dimethylamine (DMA) on clean Pt(111), undissociated, 0.94 molecules/nm²; rev-vdW-DF2; d_min(N_ads-Pt_surf) 2.15 Å